DFT results

## rhombohedral In₂Hf₅N₃ (R3̄m, no. 166), neutral vacancy on the nitrogen sublattice, μ_N at the N-rich limit
DFT (r2SCAN) results
defect formation enthalpy ΔHf: 3.8 eV